crystal	space group	case	functional	remark	result
adsorbed HCO on Ir(111) with preadsorbed CO at 3.9 per nm²	-	1.03 nm² cell	r²SCAN+rVV10//rev-vdW-DF2	the same calculation in rev-vdW-DF2 missed its lab check on clean surfaces	formation energy (against CH4(g), H2O(g) and H2(g)) 1.36 eV; change in adsorption energy from the clean surface (positive if weaker) 0.17 eV
diamond(100)-2×1 with two H per surface dimer, one on each atom	-	etch step (*C)2(*CH)CH + Cl(g) → (*C)2(*CH)C• + HCl(g) (Cl• taking H), 1.01 nm² cell	r²SCAN+rVV10	the gas has taken charge in one state, which semilocal DFT tends to put too low; without the halogen atom's spin-orbit coupling	zero-point correction to the adsorption energy before reaction -0.04 eV
single sulfur atom on the (100) face of palladium	-	-	RPBE	the same calculation in r2SCAN+rVV10 missed its lab check on barriers; the program warned about an electronic state; the slab's magnetism may be an artefact	hopping diffusion barrier in the easiest direction 1.152 eV
cubic Ni	Fm-3m	in tension along [211], other stresses relaxed	PBEsol	past the first instability in PBEsol	volume change (at 10% tensile strain) 4.6 %; volume change (at 12.5% tensile strain) 5.7 %; volume change (at 15% tensile strain) 6.8 %; volume change (at 17.5% tensile strain) 7.7 %; volume change (at 20% tensile strain) 8.5 %; volume change (at 22.5% tensile strain) 9.2 %
isolated P adatom on single-layer MoSe2	-	-	r²SCAN+rVV10	not checked against measurements	adsorption energy from the free atom (negative if bound) -0.524 eV
gas-phase abstraction Ni(Me-amd)2 + H → Ni(CH3NC(CH3)NCH2)(Me-amd) + H2	-	Me-amd: N,N'-dimethylacetamidinate	PW6B95-D3(BJ)//ωB97X-D3(BJ)	the same calculation in ωB97M-V missed its lab check on activation energies; spin-contaminated	activation enthalpy at 298 K (from separated reactants, doublet path) -16.6 kJ/mol
h-BN	P63/mmc	(O_N–Al_B) defect complex, at the measured lattice, charge 0, spin 1/2, about Cs symmetry	HSE06	-	net spin on all the Al atoms 0.26 electrons; net spin on all the B atoms 0.42 electrons; net spin on all the N atoms 0.26 electrons; net spin on all the O atoms 0.06 electrons
abstraction reaction Nb(CH3)3Cl2 + H → Nb(CH2)(CH3)2Cl2 + H2 in the gas phase	-	-	ωB97X-D3(BJ)	a species has a lower, rearranged form	Hirshfeld charge on the Nb in the first product 0.76 e